| Formula | Symmetry | Functional | Result |
|---|---|---|---|
| monoclinic Ni2V4O9 | #9 | r2SCAN+U | calculated energy band gap 0.45 eV |
| monoclinic CuZn2Cl6 | #15 | r2SCAN+U+rVV10 | energy above hull (E_hull) 50 meV/atom; ρ_calc 3.20 g cm⁻³ |
| tetragonal CaAu2ZnGa | #119 | r²SCAN | 3d-projected local density of states at the Fermi level per eV per calcium atom 0.49; 5d-projected local density of states at the Fermi level per eV per gold atom 0.092; 3d-projected local density of states at the Fermi level per eV per zinc atom 0.008; 4s-projected local density of states at the Fermi level per eV per gallium atom 0.079; 4p-projected local density of states at the Fermi level per eV per gallium atom 0.66 |
| monoclinic SrIn2I8 | #12 | r2SCAN+rVV10 | abs(CQ) for In 94.3 MHz; highest NQR transition frequency for In 15.3 MHz |
| Sr3Ag3Zn8 | Immm | r²SCAN | shear modulus G 22.1 GPa; E 58.5 GPa; Poisson ratio 0.32; ρ_calc 6.43 g cm⁻³; bulk modulus (K) 55.1 GPa; universal elastic anisotropy (AU) 0.40 |
| monoclinic Y6CN2S2 | #12 | r²SCAN | reflection dip wavelength λ_dip 430 nm; R_min at the reflectivity dip 21 % |
| monoclinic C15H13N3O4 | #4 | r2SCAN+rVV10 shifted to the HSE06 gap | n(589 nm) at 38° from c 1.69; refractive index for 589 nm light polarised parallel to the b-axis 1.87; refractive index for 589 nm light polarised at an angle of 42° to the a-axis 2.32 |
| orthorhombic CaCo2Ga5 | #71 | r²SCAN | Co 3d PDOS per atom integrated over occupied states 8.0; Co 3d-band center vs. EF (occupied states) -1.49 eV; Ga 4s PDOS per atom integrated over occupied states 1.1; Ga 4s-band center vs. EF (occupied states) -6.39 eV; Ga 4p PDOS per atom integrated over occupied states 2.2; Ga 4p-band center vs. EF (occupied states) -3.50 eV |